We ran r2SCAN on Ti₄CoGe (P4/mcc) and found that its plasma frequency ω_p is 2.10 eV, its v_F,rms is 1.41 ×10⁵ m/s, its bulk resistivity × electron mean free path is 17.7 ×10⁻¹⁶ Ω m², its plasma frequency along the direction where it is lowest is 1.93 eV, its maximum plasma frequency is 2.18 eV and its resistivity–mean free path product along the best axis is 16.0 ×10⁻¹⁶ Ω m².
We ran r2SCAN on MgNi₈ (I4/mmm) and found that its plasma frequency ω_p is 5.11 eV, its v_F,rms is 3.24 ×10⁵ m/s, its bulk resistivity × electron mean free path is 8.76 ×10⁻¹⁶ Ω m², its plasma frequency along the direction where it is lowest is 5.00 eV, its maximum plasma frequency is 5.16 eV and its resistivity–mean free path product along the best axis is 8.67 ×10⁻¹⁶ Ω m².
When Mg₂Rh₃Si (Cmmm) is calculated with r2SCAN, the plasma frequency ω_p is 4.68 eV, the v_F,rms is 7.50 ×10⁵ m/s, the bulk resistivity × electron mean free path is 17.8 ×10⁻¹⁶ Ω m², the plasma frequency along the direction where it is lowest is 4.32 eV, the maximum plasma frequency is 4.99 eV and the resistivity–mean free path product along the best axis is 16.0 ×10⁻¹⁶ Ω m².
We ran r2SCAN on ScIr4Ge2 (P42/mnm) and found that its plasma frequency ω_p is 3.35 eV, its v_F,rms is 3.73 ×10⁵ m/s, its bulk resistivity × electron mean free path is 18.1 ×10⁻¹⁶ Ω m², its plasma frequency along the direction where it is lowest is 2.97 eV, its maximum plasma frequency is 4.00 eV and its resistivity–mean free path product along the best axis is 12.0 ×10⁻¹⁶ Ω m².